When V_O near the Al2O3/InP(001) interface (In-terminated InP) (4.6 Å into the amorphous Al2O3 from interface 1, the upper cation-terminated (001) face of InP against Al2O3, at a site bonded to 3 Al) is calculated with DFT-HSE06 (remark: one site in one model; one charge is only metastable; a charge may be bound only by the small cell; this method missed its lab check), the thermodynamic charge transition level ε(+1/0) referenced to the InP valence band maximum is 2.53 eV, the (+1/0) charge transition level below the CBM of InP is -1.21 eV, the trap energy ET − EV for the +1/0 transition, with respect to the a-Al2O3 valence band is 4.03 eV and the energy from the +1/0 transition level up to the amorphous Al2O3 CBM is 1.40 eV.
When the band of the antisymmetric deformation of CH3 bonded to C (mixed with the scissor of CH2 bonded to C and N; antisymmetric deformation of CH3 bonded to N; 8 modes per cell) at the reacting site after the step Si-H* + Hf(NEtMe)4 → Si-Hf(NEtMe)3* + HNEtMe on Si0.5Ge0.5(100)-(2×1), with one H on each dimer atom (1.2 nm² cell) is calculated with DFT-PBEsol (remark: not checked against measurements; one random arrangement of the alloy; the product may have lower forms), the IR intensity per cell with the field normal to the surface is 9.5 km/mol.
When a surface O atom (bonded to H and 2 Zr; accepting an H bond from O, donating an H bond to O; 0.2 Å below the adsorbate-free surface's top heavy atom) beside reacted acetic acid (split into C2H3O2 (on Zr) and H (on O)) on hydroxylated monoclinic ZrO2(001), with 7.5 bridging OH per nm² (coverage 0.93 per nm²) is calculated with PBEsol ΔSCF on r2SCAN+rVV10 geometries (remark: its lab check passed, but had no case like this; other products may be lower), the BE(O 1s) relative to E_vac of the surface prior to adsorption (single-line experimental calibration) is 536.19 eV and the binding energy offset of the oxygen 1s photoemission peak from the substrate's own peak is 1.06 eV.
When the aqueous cleavage of the Si-Si bond of SiF3-Si(SiH3)2GeH3 (a cluster model of SiGe) by F⁻ (3 further explicit waters, etchant at 1 mol/L, an alternative to the lowest path found, associative path) is calculated with LC-ωPBE-D3(BJ)/SMD//B3LYP-D4 (remark: this method missed its lab check; rough, as a constrained structure stands in for a saddle), the Gibbs energy of activation at 25 °C taken as the largest increase from the reactants or any preceding minimum is 66.1 kJ/mol.
We ran ωB97M-V/SMD//B3LYP-D4 on Si–O bond cleavage in Si(OH)F2-OSiH3 (a cluster model of SiO2) by HF in aqueous solution (4 additional explicit water molecules, 1 M etchant, associative mechanism) (remark: this method missed its lab check) and found that its electronic part (gas phase) of the Gibbs activation barrier at 25 °C is 6.6 kJ/mol, its implicit-solvent correction to the activation free energy at 25 °C is -35.0 kJ/mol, its ZPE contribution to ΔG‡ at 25 °C is 8.6 kJ/mol, its thermal enthalpy contribution to the Gibbs free energy of activation at 25 °C is -2.3 kJ/mol and its -TΔS term in the Gibbs free energy barrier at 25 °C is 59.7 kJ/mol.
We ran LAK on r2SCAN geometries on a Zn atom (with a share of the trapped electrons; neighbours O at 1.98, 1.98 and 2.28 Å; nearest metal Ga at 2.38 Å; 2.39 Å from the defect) at interstitial H (charge -1; as a hydroxyl; nearest metals Ga at 2.3 Å, Zn at 2.4 Å, Zn at 2.6 Å, Zn at 2.7 Å and Zn at 2.9 Å) in amorphous GaZnO_x (Ga/Zn = 1/1) (remark: such values missed their lab check; a learned potential made the glass; metals trap two of the electrons) and found that its QCC C_Q for Zn-67 is 27.8 MHz and its ηQ is 0.65.
When the intermediate formed during Sc–O scission of the Sc2O3 model cluster Sc(OH)2(H2O)-OSc(OH)2(H2O) by aqueous HCl (3 further explicit waters, etchant at 1 mol/L, its parts already together, a path on which the metal first binds the new group; at this point: with the bond whole and a new group other than water on the metal) is calculated with B3LYP-D4/C-PCM, the ∠(new ligand–central atom–leaving group) is 165 degrees.
When a Nb monomer on bare InP(110) (reacted surface configurations included) is calculated with DFT-PBEsol (remark: the same calculation in r2SCAN+rVV10 missed its lab check; may include a change of the surface itself; an atom lies within the surface; it reacts with the surface, and a lower structure may well be missing; the program warned about an electronic state), the energy released on adsorbing a free atom from vacuum (positive if exothermic) is 6.48 eV.
We ran r2SCAN with HSE06 band edges + a polaron self-interaction correction on the Sc_Ge defect in tetragonal GeO2 (remark: this method missed its lab check on levels) and found that its zero-phonon line for electron capture in charge state 0 is 3.11 eV, its Franck-Condon shift dFC for capture of an electron by a center of charge 0 is 1.06 eV, its average phonon energy ⟨ħω⟩ for electron trapping at a defect of charge 0 is 66 meV, its lower-bound estimate of the Huang–Rhys parameter S for electron trapping in charge state 0 is 16.1, its classical CC-diagram barrier to nonradiative electron trapping by a defect of charge 0 is 0.98 eV and its free-to-bound emission linewidth at 300 K (electron capture in charge state 0) is 0.67 eV.
We ran optB88-vdW//rev-vdW-DF2 on adsorbed HCOOH splitting into adsorbed HCO and OH on Ru(10-15) predosed with 1.8 (EtCp) per nm² (simulation cell of 1.69 nm² in the surface plane) (remark: the same calculation in rev-vdW-DF2 missed its lab check on clean surfaces' barriers; any barrier to entering the layer is left out) and found that its transition-state level on the energy profile, with the gas-phase reactant as zero is -0.89 eV.
We ran r2SCAN+rVV10 on a Mo atom (in C6H18MoN3; bonded to 3 N, and to O of the surface) of the adsorbed product of the step O-H* + Mo(NMe2)4 → O-Mo(NMe2)3* + HNMe2 on OH-terminated α-cristobalite SiO2(101) bearing 4.9 single Si–OH groups per square nanometer (areal coverage of 0.61 per square nanometer) (remark: the product may have lower forms) and found that its shortest Mo-N bond distance is 1.90 Å, its longest Mo-N bond distance is 1.96 Å, its bond length between adsorbate Mo and surface O is 1.92 Å and its vertical offset Δz from the highest non-H atom of the pre-adsorption surface is 1.5 Å.
We ran ωB97M-V//ωB97X-D3(BJ) on the gas-phase abstraction Rh(MeCp)(chd) + Br → Rh(cyclo[C(CH2)CHCHCHCH])(chd) + HBr (chd: 1,3-cyclohexadiene) and found that its κ_Eckart (highest TS, 100 °C) is 1, its κ_Eckart (highest TS, 200 °C) is 1, its κ_Eckart (highest TS, 300 °C) is 1 and its κ_Eckart (highest TS, 400 °C) is 1.
We ran RPBE//r2SCAN+rVV10 on the reaction C2H5* + H* → C2H6(g) (recombinative desorption) at two bonded surface atoms (Al-C2H5 and As-H) on AlAs (110) surface, otherwise clean (1.36 nm² slab cell) (remark: not checked against measurements) and found that its ΔE_rxn (separated products) is -0.56 eV, its ΔEr to the adsorbed product state, prior to desorption is -0.39 eV and its desorption energy of the volatile product is -0.17 eV.
We ran r2SCAN+rVV10 on a Pca2_1 Hf0.5Zr0.5O2(111) ferroelectric capacitor with Ir(111) electrodes under short-circuit boundary conditions (6 cation planes thick, ordered alloy, fcc Ir strained to fit the film, abrupt single-domain model, polarization counted from cubic fluorite, with 1/2 O added for each outermost cation at its top interface, polarized away from the top interface) (remark: not checked against measurements) and found that its Pz(mid-film structure) − Pz(cubic fluorite) at zero field is 25.3 μC/cm2, its electric displacement D at the film center is 23.3 μC/cm2, its out-of-plane lattice strain in the center of the film relative to bulk under the same in-plane strain is 0.2 % and its bulk ⟨Δz⟩ (mean out-of-plane polar cation–anion offset) is 0.17 Å.
We ran ωB97M-V//r2SCAN+rVV10 on the reaction C2H4(g) → C2H4* (addition to dangling bonds; one C atom bonds to the bare site) at a bare C atom on otherwise H-passivated C(110) diamond surface (with an H-terminated C neighbour, 1.07 nm² supercell) (remark: r2SCAN+rVV10 missed its lab check on barriers) and found that its transition-state energy relative to the adsorbed state is 0.70 eV, its transition-state energy relative to the separated reactants is 0.45 eV, its reverse activation barrier Ea(rev) is 0.56 eV and its ΔE‡_overall, largest rise from any state to a subsequent one is 0.70 eV.
When an O atom (bonded to 2 In and 1 Ga at 1.80 to 2.20 Å) in amorphous InGaO_x (In/Ga = 2/1) (non-defective cell, melt-quench realization 4) is calculated with LAK on r2SCAN geometries (remark: such values missed their lab check; a learned potential made the glass), the nuclear quadrupole coupling constant C_Q of ¹⁷O is 3.98 MHz.
When an O atom (bonded to 3 In at 2.02 to 2.10 Å) in amorphous InZnO_x (In/Zn = 5/1) (non-defective cell, melt-quench realization 4) is calculated with r2SCAN with semicore states (remark: such values missed their lab check; a learned potential made the glass), the nuclear quadrupole coupling constant C_Q of ¹⁷O is 4.94 MHz.
We ran DFT-HSE06 on Sn on Zn's site in MgZn7Se8 (F-43m) (an ordered alloy, on the 4b site with 4 Se neighbours at a mean 2.47 Å) and found that its free-to-bound emission linewidth at 300 K (electron capture in charge state +2) is 0.39 eV.
We ran one-shot HSE06 on r2SCAN+rVV10 orbitals and geometries on a free-standing (100) film of 6 cation layers cut from body-centred tetragonal (P42/mnm) GaN (indexed on a 5.5 × 5.5 × 3.2 Å cell, 2×1 cell, with 4 H2O taken up on each face per 35 Å² cell) (remark: this method missed its lab check; sensitive to the arrangement of H; the k-mesh can miss a band edge) and found that its IP (bulk VBM, average of both sides) is 4.96 eV.
We ran LAK on r2SCAN+rVV10 geometries on Sb-doped 2H-WSe2 (P63/mmc) with 1% of Se sites substituted (3.2×10²⁰ cm⁻³) (non-SOC calculation, bulk layered phase, ordered array of charge-neutral dopants, undoped lattice constants from r2SCAN+rVV10) (remark: the same calculation in HSE06 missed its lab check) and found that its computed bandgap shift of the undoped host with the same number of holes and a uniform compensating background is 0.001 eV.
We ran DFT-HSE06 on tetragonal (P42/nmc) Hf0.5Zr0.5O2 co-doped with 12.5 at.% Sc and 6.25 at.% Mo (cation basis) (cell and ions relaxed to zero stress, single Hf13Zr13Sc4Mo2O64 SQS cell) (remark: the same calculation in r2SCAN+rVV10 missed its lab check; the tetragonal cell is distorted, and is tetragonal only on average) and found that its mean static relative permittivity at constant strain is 39.1, its minimum principal value of the static relative permittivity tensor at fixed strain is 22.3, its intermediate principal value of the clamped static dielectric tensor is 39.4 and its largest principal low-frequency dielectric constant, clamped (fixed strain) is 55.6.
When the cleavage of the Sc-O bond in Sc(OH)2(H2O)-OSi(OH)3 (a model cluster for Sc silicate) by aqueous HCl (pathway with the new ligand coordinating to the metal first, 3 additional explicit waters, preformed etchant complex at 1 mol/L) is calculated with LC-ωPBE-D3(BJ)/SMD//B3LYP-D4 (remark: this method missed its lab check; includes the metal's uptake of water; the metal may hold too few waters; forms with a further bridge, which can be much lower, were left out), the G_rel of the product complex (25 °C, reference: infinitely separated reactants) is -69.6 kJ/mol.
When CuI on the CH3CH(CH2)CH3-modified CuAl2(001) slab (θ phase, aluminum termination, initial CH3CH(CH2)CH3 surface density 3.4 per nm²) (simulation cell of 1.46 nm² in the surface plane) is calculated with rev-vdW-DF2 (remark: the surface itself rearranges), the net charge of the adsorbed species by Bader analysis is -0.85 e, the Δφ on adsorption is 0.39 eV and the highest harmonic vibrational frequency of the adsorbate is 261 cm⁻¹.
When O vacancy with added N near the amorphous HfO2/amorphous SiO2 interface (2.7 angstroms inside the HfO2 (amorphous) from interface 1) is calculated with HISS (remark: one site in one model; includes a wider rearrangement of the stack; a lower structure may be missing; not checked against measurements), the reaction energy for defect passivation using N2 molecules as source or sink of atoms, Fermi level at the middle of the amorphous HfO2 band gap (exothermic negative) is 1.47 eV and the defect passivation energy using NH3 precursor, 3/2 H2 released, mid-gap Fermi level of amorphous HfO2 (negative = energy released) is 2.69 eV.